Simulation summary

| Formula | System | Functional | Remark | Result |
|---|---|---|---|---|
| InGaZnO$_{4}$ in the amorphous phase | Zn atom (neighbours O at 1.92, 2.00, 2.01 and 2.02 Å; nearest metal Zn at 2.92 Å; 3.98 Å from the defect) at an O vacancy with one H 2.9 Å away (charge 0; as H on metal; the missing O was bonded to 3 In and 1 Ga; the metals nearest to the vacant site are In at 1.8 Å, In at 2.2 Å, Ga at 2.2 Å, In at 3.4 Å and In at 3.6 Å) | LAK on r2SCAN geometries | not checked against measurements; a learned potential made the glass; it may ionize in a larger cell; the isotropic part lacks core polarization; this form is never the stable one in HSE06 | ⁶⁷Zn isotropic hyperfine parameter A$_{iso}$ 14.8 MHz; smallest-magnitude principal component of the zinc-67 hyperfine interaction 14.1 MHz; ⁶⁷Zn hyperfine coupling A$_{yy}$ (intermediate-magnitude principal value) 14.4 MHz; largest-magnitude principal component of the zinc-67 hyperfine interaction 15.9 MHz |
| gas-phase dissociative ionization e⁻ + Sc(NMe2)3 → Sc(NMe2)2 + NMe2⁺ (rearranged) + 2 e⁻ | - | B2GP-PLYP-D3(BJ)//ωB97X-D3(BJ) | not checked against measurements | thermochemical threshold at 0 K 9.52 eV |
| amorphous hydrogenated silicon-rich nitride (SiN:H) with 13 atomic percent hydrogen (simulation cell Si$_{52}$N$_{56}$H$_{16}$) | reaction Si-Si + HCl → Si-Cl + H-Si of one molecule with one Si-Si bond, one typical scissile bond of 2.41 Å, first coordination shell of the attacked Si: 1 H, 2 N, 1 Si, of the leaving Si: 3 N, 1 Si at 107°, 110° and 111° from the bond | r2SCAN+rVV10 | not checked against measurements; the glass is a bond-switching model | pre-reactive complex energy relative to the separated reactants (free molecule and empty glass) 1.55 eV |
| α-Al$_{2}$O$_{3}$ | vacancy–yttrium complex ($\mathrm{V_{O}}$–$\mathrm{Y_{Al}}$), charge +2, atom: O with 3 Al at 1.78 to 1.94 Å and 1 Y at 2.18 Å, 1.8 Å from the defect | HSE06 ΔSCF on r2SCAN geometries | such values missed their lab check | ΔBE(O 1s) vs. defect-free bulk 0.82 eV |